Calculated properties

Crystal  System  Functional  Length of the new Si-H bond in the product (shorter of two) [Å]  Length of the new Si-H bond in the product (longer of two) [Å]
Si(100)(2×1)-H, one H atop each dimer atom  etch step (*Si)2(*SiH)SiH + H2(g) → (*Si)(*SiH)SiH2 + *SiH (H2 breaking the Si-Si back bond), 1.18 nm² supercell  r2SCAN+rVV10  1.48  1.49